Computed values

Na₂TiF₆ (No. 162), neutral V(F) center, 27-atom host supercell, chemical potentials taken from the elemental phases / SOGGA (remark: doubtful: it includes the strain energy of another functional's geometry) / defect formation energy: 5.3 eV